DFT results

- tetragonal Tl9Te7 (I4/m), element: Te: r2SCAN meta-GGA mean Te 3d5/2 core-level shift due to screening 0.16 eV
- monoclinic Cs2Zn2Te5 (C2/m), element: Te: r2SCAN meta-GGA mean Te 3d5/2 core-level shift due to screening 0.80 eV
- rhombohedral PdPtTe3 (R-3m): r2SCAN meta-GGA mean Te 3d5/2 core-level shift due to screening 0.11 eV
- trigonal LuPt2Te6 (P-3m1), element: Te: r2SCAN meta-GGA mean Te 3d5/2 core-level shift due to screening 0.26 eV
- rhombohedral SbTe3 (R-3m), element: Te: r2SCAN meta-GGA mean Te 3d5/2 core-level shift due to screening 0.19 eV